LAK on r2SCAN geometries predicts that Zn₂SnO₄ (P₄₁₂₂) with Ce/(Ce+Zn) = 3.12% (7.7×10²⁰ cm⁻³) (neutral dopant in a periodic supercell, site coordinated by 4 O, undoped r2SCAN lattice parameters, without SOC) (remark: not checked against measurements; the relaxation didn't fully converge) has a mean energy of the third-lowest majority-spin Ce f level in the conduction band (above the valence band edge) of 4.91 eV, a bottom of the third-lowest majority-spin Ce f level in the conduction band (above the valence band edge) of 4.78 eV, a top of the third-lowest majority-spin Ce f level in the conduction band (above the valence band edge) of 4.99 eV, a filling of the third-lowest majority-spin Ce f level in the conduction band of 0.0 % and a share on Ce of the third-lowest majority-spin Ce f level in the conduction band of 75 %.